ScTi4N5 (Immm), temperature: 1600
functional: PET-MAD, by classical dynamics
mean linear thermal expansion coefficient from 300 to 1600 K by molecular dynamics with a universal interatomic potential: 9.2 ×10⁻⁶ K⁻¹

NdNi₆Ge₄ (P6̄m2), temperature: 1600
functional: PET-OMat, by classical dynamics
mean linear thermal expansion coefficient from 300 to 1600 K by molecular dynamics with a universal interatomic potential: 18.6 ×10⁻⁶ K⁻¹

TiGe (Pnma), temperature: 1600
functional: PET-MAD, by classical dynamics
mean linear thermal expansion coefficient from 300 to 1600 K by molecular dynamics with a universal interatomic potential: 13.4 ×10⁻⁶ K⁻¹

Ti₂In₂N (R3̄m), temperature: 1600
functional: PET-MAD, by classical dynamics
mean linear thermal expansion coefficient from 300 to 1600 K by molecular dynamics with a universal interatomic potential: 12.3 ×10⁻⁶ K⁻¹